crystal & space group & functional & electron effective mass m* [m₀] \\
\hline
LuAlCO & P63mc & r2SCAN & 0.46 \\
monoclinic Ca$_{5}$MnO$_{6}$ & C2/m & r2SCAN+U & 0.75 \\
monoclinic BaMo$_{2}$O$_{12}$P$_{2}$ & P2$_{1}$/c & r2SCAN & 6.80 \\
monoclinic KO$_{11}$V$_{6}$ & P2$_{1}$ & r2SCAN+U & 6.80 \\
triclinic C$_{12}$H$_{11}$BrN$_{2}$O$_{2}$ & P$\bar{1}$ & r2SCAN+rVV10 & 3.40 \\
trigonal Cl$_{6}$Fr$_{2}$U & P$\bar{3}$m1 & r2SCAN+U & 16.00 \\
tetragonal barium calcium tungstate (Ba$_{2}$CaWO$_{6}$) & I4/m & r2SCAN & 0.90 \\
orthorhombic AgCo$_{2}$F$_{8}$Mg & Amm2 & r2SCAN+U & 14.00 \\
monoclinic LaPm$_{2}$Rb$_{3}$S$_{6}$ & C2/m & r2SCAN+rVV10 & 0.60 \\
orthorhombic AuCl$_{3}$Rb$_{4}$ & Cmmm & r2SCAN+rVV10 & 0.87 \\
Ba2UOsO8 & P-1 & r2SCAN & 5.80 \\
monoclinic La$_{3}$Fe$_{4}$CmO$_{12}$ & Pm & r2SCAN+U & 12.00 \\
trigonal CsNi$_{2}$S$_{3}$ & P$\bar{3}$m1 & r2SCAN & 0.79 \\
FrPbBiCl6 & P312 & r2SCAN+rVV10 & 0.86 \\
orthorhombic BiInSe$_{3}$ & Cmc2$_{1}$ & r2SCAN+rVV10 & 0.32 \\
monoclinic BaO$_{8}$Tc$_{2}$ & C2/m & r2SCAN & 3.50 \\